DFT results

| formula | space group | method | remark | enthalpy of formation [eV atom⁻¹] |
|---|---|---|---|---|
| CuHg2GaTe4 | I-42m, tetragonal | LDA | doubtful: it includes the strain energy of another functional's geometry | -0.18 |
| indium orthoniobate (InNbO4) | C2/m, monoclinic | r2SCAN | - | -2.47 |
| Sc8In | I4/mmm | LDA | doubtful: it includes the strain energy of another functional's geometry | -0.07 |
| CaPtPb2O6 | Cmmm, orthorhombic | MS-B86bl | - | -1.11 |